Simulation summary

We ran ωB97M-V//ωB97X-D3(BJ) on the gas-phase dissociative electron attachment e⁻ + MoO2Et → Mo(O)Et⁻ + O (remark: not checked against measurements; a ground state's spin is unsure) and found that its thermochemical threshold energy at 0 K is 5.62 eV.
We ran CCSD(T)//ωB97X-D3(BJ) on the gas-phase dissociative electron attachment e⁻ + Ni(CO)(CNMe) → Ni(CO)⁻ + CNMe (CNMe: methyl isocyanide) (remark: not checked against measurements; some of this molecule's thresholds have a large triples correction) and found that its thermochemical threshold energy at 0 K is 1.45 eV.
When the Rh(CO)⁻ + CO⁺ ion-pair channel of gas-phase Rh(CO)2 under electron impact is calculated with r2SCAN-D4//ωB97X-D3(BJ) (remark: not checked against measurements), the thermochemical threshold energy at 0 K is 14.34 eV.
We ran B2GP-PLYP-D3(BJ)//ωB97X-D3(BJ) on the gas-phase ion-pair formation e⁻ + SiCl2(NEt2) → SiCl(NEt2)⁺ + Cl⁻ + e⁻ (remark: not checked against measurements) and found that its thermochemical threshold energy at 0 K is 7.42 eV.